Calculated properties

Within r²SCAN, UAlNa$_2$S$_5$ in #36 is found to have an electrons per atom (filled shells, Al 3p) of 1.6, an electrons per atom (filled shells, U 6d) of 2.6, an electrons per atom (filled shells, U 5f) of 2.8, a band centre from the valence band top (filled shells, U 5f) of -1.04 eV, an electrons per atom (filled shells, S 3p) of 4.6 and a band centre from the valence band top (filled shells, S 3p) of -2.05 eV.
Hf3Ru2Ag in P4/mmm was studied in r²SCAN, where its electrons per atom (filled shells, Hf 5d) equals 2.9, its band centre from the Fermi level (filled shells, Hf 5d) equals -2.77 eV, its electrons per atom (filled shells, Ru 4d) equals 7.4, its band centre from the Fermi level (filled shells, Ru 4d) equals -2.93 eV, its electrons per atom (filled shells, Ag 4d) equals 9.7 and its band centre from the Fermi level (filled shells, Ag 4d) equals -5.54 eV.
InGa7Sb8 in F-43m was studied in r²SCAN+rVV10, where its electrons per atom (filled shells, In 5s) equals 1.1, its band centre from the valence band top (filled shells, In 5s) equals -6.15 eV, its electrons per atom (filled shells, In 5p) equals 1.9, its electrons per atom (filled shells, Ga 4s) equals 1.2, its band centre from the valence band top (filled shells, Ga 4s) equals -7.02 eV and its electrons per atom (filled shells, Ga 4p) equals 2.0.
Sn$_2$Au$_2$Ba in #129 was studied in r²SCAN, where its electrons per atom (filled shells, Sn 5p) equals 3.1 and its band centre from the Fermi level (filled shells, Sn 5p) equals -2.82 eV.